- amorphous SiO2 with 4.1 F per nm², ligand transfer F* + HCOOH → HCOO* + HF, which hands HCOO to a top Si atom (originally bonded to 3 O and 1 F), 1.45 nm² cell: ωB97M-V//r²SCAN+rVV10 with a CCSD(T) cluster correction (remark: r2SCAN+rVV10 missed its lab check on barriers; one patch of a glass that a learned potential made; the surface is metastable, as it has a lower form) activation barrier (from the adsorbed state) 1.25 eV, transition-state energy (relative to the separated reactants) 0.66 eV, reverse barrier (from the adsorbed products) 0.60 eV, overall barrier (largest rise from any state to a later one, desorption included) 1.25 eV
- β-Si3N4(0001) with OH and NH coverages of 6.0 and 6.0 nm⁻², etch step (*N)Si(OH)3 + H2O(g) → *NH + Si(OH)4(g) (H2O breaking the last Si-N back bond; once the site has reacted with 2 H2O), 1.50 nm² cell: HSE06-D3(BJ)//r²SCAN+rVV10 (remark: r2SCAN+rVV10 missed its lab check on barriers; the reference surface relaxed to a lower form; the surface is metastable, as it has a lower form) activation barrier (from the adsorbed state) 1.97 eV, transition-state energy (relative to the separated reactants) 1.35 eV, reverse barrier (from the adsorbed products) 2.46 eV
- clean Ge(111)-(2×2) with adatoms, reaction P(SiH3)3(g) → P(SiH3)2* + SiH3* (dissociative adsorption; P(SiH3)2 goes to the Ge adatom and SiH3 to the Ge rest atom) at an adatom and the nearest rest atom (bare Ge and bare Ge), 1.66 nm² cell: HSE06-D3(BJ)//r²SCAN+rVV10 (remark: r2SCAN+rVV10 missed its lab check on barriers) activation barrier (from the adsorbed state) 0.42 eV, transition-state energy (relative to the separated reactants) -0.71 eV, reverse barrier 1.15 eV, overall barrier (largest rise from any state to a later one) 0.42 eV